Computed values

- Ta at the Σ7 (0001) twist grain boundary in hcp Ru, substituting for Ru 3.2 Å from the boundary plane, one solute atom per 1.33 nm²: r2SCAN (remark: this method missed its lab check) segregation energy from substitutional solution in bulk ruthenium (negative when the solute is bound) 0.03 eV